Simulation summary

At the HSE06 with spin-orbit coupling, on the junction's k-mesh level, dolomite-type SrSnB2O6 (space group R-3, No. 148) shows a computed bandgap of the junction crystal including SOC of 5.77 eV.
At the HSE06's form (at 32% exact exchange) with spin-orbit coupling, on the junction's k-mesh level, Mg2SeS (space group P-4m2, No. 115) (donors: 5, acceptors: 5, bias: 0.3, share: 32) shows a computed bandgap of the junction crystal including SOC of 4.00 eV.
At the HSE06 with spin-orbit coupling, on the junction's k-mesh level, Mg2SnSiN4 (space group Pmn21) (plane: (1 0 0), donors: 10, acceptors: 10, bias: 0.6, permittivity: 11.3) shows a computed bandgap of the junction crystal including SOC of 3.06 eV.
At the HSE06 with spin-orbit coupling, on the junction's k-mesh level, BiSb3S6 (space group P2_1/m, No. 11) shows a computed bandgap of the junction crystal including SOC of 1.24 eV.
At the HSE06 with spin-orbit coupling, on the junction's k-mesh level, FeSi4P4 (space group P1) shows a computed bandgap of the junction crystal including SOC of 1.75 eV.
At the HSE06 with spin-orbit coupling, on the junction's k-mesh level, MoMg3N4 (space group Pmn2_1, No. 31) shows a computed bandgap of the junction crystal including SOC of 4.24 eV.
At the HSE06 with spin-orbit coupling, on the junction's k-mesh level, BiSbSeBr (space group R-3m, No. 166) shows a computed bandgap of the junction crystal including SOC of 0.00 eV.
According to HSE06 with spin-orbit coupling, on the junction's k-mesh, CdCu2SiSe4 (space group Pmn2_1, No. 31) has a computed bandgap of the junction crystal including SOC of 1.57 eV.
According to HSE06 with spin-orbit coupling, on the junction's k-mesh, GaInCu2Te4 (space group I-4, No. 82) has a computed bandgap of the junction crystal including SOC of 0.90 eV.